DFT results

r2SCAN predicts that the (10-10) surface of Hf3MoZn2 [P-3m1] has a work function φ of 3.8 eV. r2SCAN predicts that the (111) surface of ZnCd2 [Fm-3m, cubic] has a work function φ of 3.9 eV. r2SCAN gives the (111) surface of Hf2CuSi2 [P4/mbm] a work function φ of 4.2 eV. r2SCAN predicts that the (130) surface of YGe3 [Cmcm, orthorhombic] has a work function φ of 4.0 eV. r2SCAN predicts that the (10-13) surface of Zn2PrP2 [P-3m1, trigonal] has a work function φ of 3.9 eV. r2SCAN predicts that the (101) surface of HfTcB2 [Pnma] has a work function φ of 3.4 eV. r2SCAN predicts that the (001) surface of Zr4ScTe8 [C2/m, monoclinic] has a work function φ of 3.5 eV. PBEsol predicts that the (021) surface of PbHg5 [Pmmn, orthorhombic] has a work function φ of 4.3 eV.